Calculated properties

With r2SCAN molecular dynamics, we obtain for the recoil ejection of HF from the surface of β-Si3N4(0001) with 6.0 NH2 and 6.0 NH per nm², then modified (added HF: 1.3 per nm²) (kick along the outward normal to the group HF as a whole, which has no covalent bonds to the surface and whose F lies 0.94 Å below the highest atom, 1.50 nm² cell at 0 K, one trajectory after a recoil of 1.511 eV) (remark: may be off, as the trajectory didn't conserve energy well) an E_kin,⊥(HF) at t = 14.8 fs of 1.27 eV, an E_kin,⊥(HF) at t = 29.8 fs of 1.00 eV, an E_kin,⊥(HF) at t = 46.3 fs of 0.76 eV, an E_kin,⊥(HF) at t = 65.78 fs of 0.58 eV, an E_kin,⊥(HF) at t = 88.13 fs of 0.46 eV and an E_kin,⊥(HF) at t = 113.03 fs of 0.40 eV.